Computed values

When Y2Th3N6 [C2/m] is calculated with DFT-HSE06, the calculated smallest direct gap is 2.25 eV and the calculated Eg (with SOC) is 2.10 eV.

When TaNF2 [P-6m2] is calculated with DFT-HSE06, the calculated smallest direct gap is 3.39 eV and the calculated Eg (with SOC) is 3.09 eV.

When Ba2Ca3O(O2)4 [C2] is calculated with DFT-HSE06, the calculated smallest direct gap is 5.50 eV and the calculated Eg (with SOC) is 5.39 eV.

We ran r²SCAN+rVV10 on BaPb3S4 [Pm-3m] and found that its calculated smallest direct gap is 0.85 eV.